{"compound": "Zn5STe4", "space_group": "Imm2", "method": "MACE-MPA-0 (machine-learned potential)", "atomic volume [Å3/atom]": 27.7}
{"compound": "In2ZnSe4", "space_group": "P3m1", "method": "PET-OMat-S+D3(BJ) (machine-learned potential)", "polycrystalline shear modulus in the Voigt-Reuss-Hill approximation [GPa]": 14.96, "aggregate Young's modulus Y (VRH) [GPa]": 40.10, "elastic constant C11 [GPa]": 76.72, "elastic constant C12 [GPa]": 34.35, "elastic constant C13 [GPa]": 24.10, "elastic constant C33 [GPa]": 62.32}
{"compound": "Ru4Zr5Sc", "space_group": "P4/mmm", "system": "Ta_Zr (site 3 of 3), 1 in 20", "method": "r2SCAN meta-GGA", "D(E) averaged from about 0.4 eV below to about 0.4 eV above EF [states/eV per atom]": 0.729}
{"compound": "Ga2Mg2Ca2Sr", "space_group": "R-3m", "method": "r2SCAN+SOC", "remark": "doubtful: it includes the strain energy of another functional's geometry", "formation energy from the elements [eV atom⁻¹]": -0.31}
{"compound": "LuF3", "space_group": "Pm-3m", "system": "S_F, 1 in 24", "method": "r2SCAN+rVV10", "total spin magnetic moment of the cell [μ_B]": 1, "largest single-site spin moment (m_max) [μ_B]": 0.741}
{"compound": "VCu4Ru4", "space_group": "I4/mmm", "method": "r2SCAN meta-GGA", "atomic volume [Å3/atom]": 12.6}
{"compound": "VPbO3Cl(001)", "space_group": "Pnma", "system": "10.7 Å film", "method": "DFT-LDA", "ionization potential [eV]": 7.59}
{"compound": "InPd2Zr(110)", "space_group": "P4/mmm", "system": "4.8 Å film", "method": "vdW-DF3-opt2", "remark": "doubtful: it includes the strain energy of another functional's geometry", "surface energy γ [J m-2]": 1.22}
{"compound": "Sn3TiS6Se2", "space_group": "R-3m", "system": "Sb_Se, 1 in 4", "method": "r2SCAN meta-GGA", "substitutional energy [eV]": 1.56}
{"compound": "SnSbTe3", "space_group": "P-1", "system": "neutral Sb_Te (next to 3 Sb and 3 Sn), 30-atom cell", "method": "r2SCAN+rVV10", "average displacement of first-nearest-neighbor atoms away from the defect site [Å]": -0.069, "largest displacement of a host atom [Å]": 0.092}
{"compound": "Pd3Se4", "space_group": "R-3m", "system": "Te_Se (site 1 of 2), 1 in 16", "method": "rev-vdW-DF2", "remark": "doubtful: it includes the strain energy of another functional's geometry", "substitutional energy [eV]": 0.08}
{"compound": "Mo2WVSi8", "space_group": "Cmm2", "method": "PET-OMat-S (machine-learned potential)", "bulk modulus [GPa]": 198}
{"compound": "RhNb", "space_group": "P4/mmm", "system": "Ta_Nb, 1 in 16", "method": "r2SCAN+SOC", "substitutional energy [eV]": -0.16}
{"compound": "In2PAs", "space_group": "P4/mmm", "system": "Sb substituting for As, 1 in 8", "method": "GGA-PBEsol", "D(E) averaged from about 0.4 eV below to about 0.4 eV above EF [states/eV per atom]": 0.531}
{"compound": "AuMoTi2", "space_group": "Fm-3m", "method": "EAM (force field)", "longitudinal wave speed cL in a polycrystal [km s⁻¹]": 4.604, "shear sound speed (polycrystalline) [km s⁻¹]": 1.977, "θD^el [K]": 255.8}
{"compound": "ordered CuInS1.5Te0.5", "space_group": "C2", "system": "Ag_Cu, 1 in 8", "method": "HSE06 hybrid DFT", "remark": "doubtful: it includes the strain energy of another functional's geometry", "substitutional energy [eV]": 0.31}
{"compound": "Mg2SeI2", "system": "Te_Se in a sheet, 1 in 9", "method": "vdW-DF3-opt1", "ionization potential [eV]": 6.30}
{"compound": "ordered BaSn0.75Ge0.25O3", "space_group": "P1", "method": "SevenNet-0+D3(BJ) (machine-learned potential)", "bulk modulus [GPa]": 48}
{"compound": "SrRaBr4", "space_group": "R-3m", "system": "Y_Sr, 1 in 4", "method": "GGA-PBEsol", "substitutional energy [eV]": 2.52}
{"compound": "CsPrS2", "space_group": "R-3m", "system": "(11-20) surface, 4.2 Å film", "method": "r2SCAN meta-GGA", "calculated Eg [eV]": 0.92}
{"compound": "IrY2Ge(100)", "space_group": "P21/m", "system": "10.7 Å film", "method": "optB88-vdW", "remark": "doubtful: it includes the strain energy of another functional's geometry", "surface energy γ [J m-2]": 1.28}
{"compound": "GaAu2Sb(110)", "space_group": "I-42d", "system": "8.0 Å film", "method": "HISS", "calculated Eg [eV]": 0.00}
{"compound": "Sn2CoZr6", "space_group": "P-62m", "system": "Hf_Zr (13-fold site), 1 in 18", "method": "MACE-MPA-0 (machine-learned potential)", "substitutional energy [eV]": 0.26}
{"compound": "PtIr2", "space_group": "P-3m1", "system": "Ni_Pt, 1 in 9", "method": "PET-OMat-S (machine-learned potential)", "substitutional energy [eV]": -0.21}
{"compound": "PtVNb14", "space_group": "P4/mmm", "system": "neutral Pt_Nb (site 2 of 5), 32-atom cell", "method": "r2SCAN meta-GGA", "average displacement of first-nearest-neighbor atoms away from the defect site [Å]": -0.015, "largest displacement of a host atom [Å]": 0.071}
{"compound": "La2AcO4I", "space_group": "P4/mmm", "method": "SevenNet-l3i5 (machine-learned potential)", "atomic volume [Å3/atom]": 21.8}
{"compound": "Sn2SrSe3", "space_group": "P-3m1", "method": "SevenNet-0 (machine-learned potential)", "elastic constant C44 [GPa]": 30.94, "Poisson's ratio from the Hill-averaged bulk and shear moduli": 0.310, "longitudinal wave speed cL in a polycrystal [km s⁻¹]": 3.603, "shear sound speed (polycrystalline) [km s⁻¹]": 1.890, "θD^el [K]": 204.4}
{"compound": "Ca2In2S5", "space_group": "P-3m1", "method": "rVV10", "atomic volume [Å3/atom]": 25.6}
{"compound": "AlIrF6(10-10)", "space_group": "R-3", "system": "4.3 Å film", "method": "vdW-DF2", "EA [eV]": 6.71}
{"compound": "GeS2", "space_group": "Fdd2", "system": "Fe_Ge (site 1 of 2), 1 in 12", "method": "DFT-LDA", "total spin magnetic moment of the cell [μ_B]": 4, "largest single-site spin moment (m_max) [μ_B]": 3.181}
{"compound": "Ag2In2Te3Se", "space_group": "Pc", "method": "r2SCAN meta-GGA", "atomic volume [Å3/atom]": 32.5}
{"compound": "ordered Mg2.5Zn0.5Ga2", "space_group": "P4/mmm", "method": "rMS-RPBEl", "remark": "doubtful: it includes the strain energy of another functional's geometry", "formation energy from the elements [eV atom⁻¹]": -0.13}